Calculated properties

Crystal, Symmetry, Functional, Result
Sn2ScRbO6, "C2/m, monoclinic", r2SCAN, volume 15.2 Å³/atom
YSbO3, "P21/c, monoclinic", r²SCAN+rVV10, formation energy -2.69 eV/atom